Computed values

r²SCAN+rVV10 predicts that P21/c NdSe2(100) on Pm-3m SrTiO3(100) has a work of separation per unit area of 0.786 J m⁻², a shortest interfacial contact distance of 2.25 Å and an interface dipole of 0.920 eV. r²SCAN+rVV10 predicts that tetragonal Bi2OS2(001) with a zircon-type HfSiO4(100) overlayer has a work of separation per unit area of 0.653 J m⁻², a shortest interfacial contact distance of 2.72 Å and an interface dipole of 0.354 eV. r²SCAN+rVV10 gives rhombohedral NaLuS2(10-14) with a perovskite LaLuO3(100) overlayer a work of separation per unit area of 1.09 J m⁻², a shortest interfacial contact distance of 2.10 Å and an interface dipole of -0.459 eV. r²SCAN+rVV10 predicts that cubic TiPtGe(110) with a tetragonal GeO2(100) overlayer has a work of separation per unit area of 2.45 J m⁻², a shortest interfacial contact distance of 1.79 Å and an interface dipole of 1.79 eV. DFT (r2SCAN) gives Y3ScO6 in R-3 a V/N of 14 Å^3/atom. r²SCAN+rVV10 with HSE06 band edges gives rhombohedral Ba2NF(10-14) on tetragonal CuInSe2(110) a hole barrier from Ba2NF into CuInSe2 of 0.105 eV and an electron barrier from CuInSe2 into Ba2NF of 1.20 eV. DFT (r2SCAN) predicts that Zr4Zn2In5 in P2/m has a magnetization M of 0.0 μB/atom. DFT (r2SCAN) predicts that Ge(111) contacted by Mo has a γ_int of 1.20 J m⁻². r²SCAN+rVV10 with HSE06 band edges predicts that hexagonal Zr(0001) on orthorhombic AgCu2PS4(010) (remark: this method failed a lab check: a barrier's change between two metals on one substrate) has an electron Schottky barrier of 1.54 eV and a hole Schottky barrier of 0.953 eV. r²SCAN+rVV10 with HSE06 band edges predicts that trigonal SrZn2P2(0001) on rhombohedral KPrS2(0001) (remark: 4f levels left out) has a hole barrier from SrZn2P2 into KPrS2 of -0.379 eV and an electron barrier from KPrS2 into SrZn2P2 of -2.01 eV. r²SCAN+rVV10 with HSE06 band edges gives monoclinic Ca3V2O8(11-2) on tetragonal CuInS2(103), lattice match 2 a hole barrier from Ca3V2O8 into CuInS2 of -2.91 eV and an electron barrier from CuInS2 into Ca3V2O8 of 0.903 eV. r²SCAN+rVV10 predicts that P-421m BaTe3(100) on Fm-3m CaF2(111) has a work of separation per unit area of 0.161 J m⁻², a shortest interfacial contact distance of 2.88 Å and an interface dipole of 0.0336 eV. r²SCAN+rVV10 with HSE06 band edges predicts that fcc Ag(100) on PbFCl-type NdSF(001) (remark: this method failed a lab check: a barrier's change between two metals on one substrate; 4f levels left out) has an electron Schottky barrier of -0.0333 eV and a hole Schottky barrier of 2.09 eV. r²SCAN+rVV10 predicts that the interface between Sb(0001) and Ta-ended tungsten carbide-type TaN(10−12) has an interface separation energy of 2.23 J m⁻², a Young's contact angle of 0 ° and an interfacial distance of 1.89 Å. r²SCAN+rVV10 predicts that trigonal SrSb2O6(10-11) with a hexagonal YGa2(0001) overlayer (remark: this method failed a lab check: work of separation) has a work of separation per unit area of 4.37 J m⁻². r²SCAN+rVV10 gives cubic LaPd3(111) with a tetragonal Sn(101) overlayer, lattice match 3 a work of separation per unit area of 2.14 J m⁻², a shortest interfacial contact distance of 2.65 Å and a work function difference (Sn minus LaPd3) of 0.395 eV. r²SCAN+rVV10 predicts that cubic Si(100) with a perovskite GdGaO3(001) overlayer, lattice match 3 has a work of separation per unit area of 1.95 J m⁻², a shortest interfacial contact distance of 1.67 Å and an interface dipole of -1.53 eV. r²SCAN+rVV10 with HSE06 band edges predicts that I-42d CaGeN2(001) on P63mc ZnO(11-20) has a hole barrier from CaGeN2 into ZnO of 0.302 eV and an electron barrier from ZnO into CaGeN2 of 1.79 eV. DFT (r2SCAN) gives Si(110) contacted by Ni3Si a γ_int of 0.649 J m⁻². r²SCAN+rVV10 predicts that monoclinic As2Se3(010) with a WC-type MoP(10-11) overlayer has a shortest interfacial contact distance of 2.45 Å and an interface dipole of -0.700 eV. r²SCAN+rVV10 with HSE06 band edges predicts that palmierite-type Sr3V2O8(0001) on α-BiNbO4(010) has a hole barrier from Sr3V2O8 into BiNbO4 of 0.0201 eV and an electron barrier from BiNbO4 into Sr3V2O8 of 1.11 eV. r²SCAN+rVV10 predicts that F-43m InP(110) on F-43m CdSe(110) has a work of separation per unit area of 1.25 J m⁻², a shortest interfacial contact distance of 2.53 Å and an interface dipole of -0.115 eV. r²SCAN+rVV10 with HSE06 band edges predicts that cubic Na2S(111) on cubic Si(111) has a hole barrier from Na2S into Si of -2.39 eV and an electron barrier from Si into Na2S of 0.0765 eV. r²SCAN+rVV10 gives P42/mnm TiO2(110) on Pnnm PtO2(100), fit 2 a work of separation per unit area of 1.36 J m⁻², a shortest interfacial contact distance of 1.94 Å and an interface dipole of -0.872 eV.